Calculated properties

Within DFT (PBEsol), Cd₅PbS₆ (C2/m) is found to have a polycrystalline longitudinal sound velocity of 4.366 km/s, an isotropic aggregate VS of 2.297 km/s and a Debye temperature derived from elastic moduli of 279.1 K.